According to DFT-PBEsol, Ga6As5Sb in P-4m2 has an E_form of -0.3 eV atom⁻¹.
According to DFT-HSE06, Mn2CoAl in F-43m (+1.5% biaxial strain in the (110) plane) has a calculated band gap of 0.0 eV.
According to DFT-r2SCAN, MgCdPt2O6 in R3 has an effective mass of electrons of 1.27 m0.
According to r2SCAN+D3(BJ)-ATM, MgZn5S3Se3 in P3m1 has an effective mass of electrons of 0.18 m0.
According to DFT (LDA), orthorhombic Hg3Zn2Se2Te3 in Imm2 has a volume per atom of 29 Å^3/atom.
At the DFT-PBEsol level, triclinic Ta8MnMo in P-1 (at 5 GPa) (remark: without LO-TO splitting) shows a top zone-centre optical mode of 241 1/cm.
At the DFT (LDA) level, tetragonal Hf2Ge in I4/mcm shows an E_form of -0.7 eV atom⁻¹.
At the DFT-HSE06 level, rhombohedral AuGaSe2 in R-3m shows a calculated smallest direct gap of 1.169 eV.
At the DFT-PBEsol level, tetragonal HgSnAs2 in I-42d shows a volume per atom of 28 Å^3/atom.
At the DFT-PBEsol level, AlBiO4 in Cmmm (remark: without LO-TO splitting) shows a top zone-centre optical mode of 690 1/cm.
According to PBEsol+D3(BJ), Ca2Al2Se5 in P-3m1 (remark: without LO-TO splitting) has a top zone-centre optical mode of 474 1/cm.
At the DFT-HSE06 level, tetragonal Pt5Cd in P4/mmm (remark: without LO-TO splitting) shows a top zone-centre optical mode of 188 1/cm.
At the DFT-HSE06 level, tetragonal TiNbCoSi2 in I-4m2 shows a magnetization M of 0.5 Bohr magnetons per atom.
At the HSE06+D3 level, orthorhombic YTeBr in Pmmn shows a longest Y bond length in the first coordination shell of 3.074 Å.
At the r2SCAN+D3(BJ) level, trigonal Zr3SeTe5 in P3m1 shows an E_form of -1.1 eV atom⁻¹.
According to MACE-MPA-0 (machine-learned potential), rhombohedral SrMg2As2O8 in R-3 has an E_form of -2.2 eV atom⁻¹.